compound, symmetry, case, method, remark, result
RuNi, R-3m, "(0001) biaxial strain, ε = +3.6%", CHGNet 0.3.0 (machine-learned potential), -, "energy relative to the unstrained cell 33.37 meV/atom; mean in-plane stress, positive in tension 11.11 GPa"
clinopyroxene MgGeO3, C2/c, [001] axis strained uniaxially by +3%, SevenNet-l3i5+D3(BJ) (machine-learned potential), -, "energy relative to the unstrained cell 5.983 meV/atom; uniaxial stress, positive in tension 5.844 GPa"
Al2Hf4CN, P-3m1, "(0001) plane strained biaxially by +1.5%, remaining dimensions unchanged", PET-MAD-S 1.6 (machine-learned potential), -, "energy relative to the unstrained cell 7.550 meV/atom; mean in-plane stress, positive in tension 4.871 GPa"
TaSb2VO10, Amm2, "+2.25% biaxial strain in the (010) plane, other dimensions held", PET-MAD-S 1.6 (machine-learned potential), -, "energy relative to the unstrained cell 12.12 meV/atom; mean in-plane stress, positive in tension 5.203 GPa"
Ga2PSb, P3m1, +1% biaxial strain in the (0001) plane, SevenNet-0 (machine-learned potential), -, "energy relative to the unstrained cell 1.258 meV/atom; mean in-plane stress, positive in tension 0.792 GPa"
Si3CGe2, P3m1, "(0001) biaxial strain, ε = +1.5%", PET-OMat-S (machine-learned potential), -, "energy relative to the unstrained cell 4.478 meV/atom; mean in-plane stress, positive in tension 2.613 GPa"
NbTi, Cmmm, "(010) biaxial strain, ε = +3%", PET-MAD-S 1.6 (machine-learned potential), doubtful: it relaxed to a cell whose proportions differ from the given one's by over 8%, "energy relative to the unstrained cell 7.956 meV/atom; mean in-plane stress, positive in tension 2.526 GPa"
Cd4SSeTe2, Pm, +1.5% biaxial strain in the (001) plane, PET-OMat-S (machine-learned potential), -, "energy relative to the unstrained cell 2.770 meV/atom; mean in-plane stress, positive in tension 0.917 GPa"